Calculated properties

compound	symmetry	case	theory	remark	electron affinity [eV]
rhombohedral Mo3WS4Se4	No. 160	two-dimensional crystal, 1 layer	r2SCAN+D3(BJ)	doubtful	3.74
BaTe3	P-421m	(100) surface, 4.0 Å film	PBE	-	2.93